crystal, space group, case, functional, remark, result, experiment
orthorhombic NbCoNiCu, "Pmmm, orthorhombic", -, hybrid DFT (HSE06), without LO-TO splitting, highest phonon wavenumber at q = 0 (without LO–TO splitting) 254 cm-1, -
orthorhombic W₂B₃, "Cmcm, orthorhombic", -, DFT-PBEsol, -, volume per atom 9 A^3/atom, -
trigonal ordered MoS₀.₅SeTe₀.₅, "P3m1, trigonal", +3% biaxial strain in the (0001) plane, r2SCAN+rVV10, -, lattice strain perpendicular to the (0001) planes -1.375 %, -
Mg2SnSe4, Fd-3m, -, DFT (r2SCAN), -, unit-cell parameter a 11.14 angstrom; calculated density 4.637 g/cm3; average nearest-neighbor distance 2.606 angstrom; shortest Se–X distance (X in the first shell) 2.569 angstrom; largest Se–ligand distance in the first coordination shell 2.699 angstrom, -
orthorhombic Zr₃Bi₂Sn, "Cmcm, orthorhombic", -, DFT (LDA), doubtful: it includes the strain energy of another functional's geometry, formation enthalpy -0.4 eV/atom, -
trigonal ordered In₀.₅Al₀.₅P₀.₅Sb₀.₅, "P3m1, trigonal", -, SevenNet-0 (machine-learned potential), -, volume per atom 28 A^3/atom, -
tetragonal TaGe₂, "I4/mmm, tetragonal", -, DFT (r2SCAN), -, density of electronic states g(E) within roughly 0.2 eV on either side of the Fermi level 0.258 states/eV per atom; mean Fermi velocity ⟨v_F⟩ 8.457 10⁵ m/s; VRH shear modulus G 133.2 GPa; aggregate Young's modulus Y (VRH) 313.3 GPa; ΔE (vs. P6222 phase) 50.85 meV atom⁻¹; ν_VRH 0.176, -
Ti2TaMoGeSi, Pm, -, SCAN, -, density of electronic states g(E) within roughly 0.4 eV on either side of the Fermi level 0.648 states/eV per atom, -
Li4HF3, Pm-3m, +1.5% uniaxial strain along [111], DFT (r2SCAN), -, volume per atom 8 A^3/atom, -
cubic TaV₂, "Fd-3m, cubic", on the lattice of TaMo2, DFT (LDA), -, theoretical band gap 0.0 eV, "unstrained TaV2 (C-15, Fd-3m): band gap = 0 eV (a metal, no gap)"
monoclinic Sb₇O₅F₁₁, "C2, monoclinic", at 7.5 GPa, DFT (r2SCAN), -, hole effective mass m_h* harmonically averaged over directions 4.936 m0, -
trigonal VP₂O₆F₂, "P-3, trigonal", -, rev-vdW-DF2, -, volume per atom 13 A^3/atom, -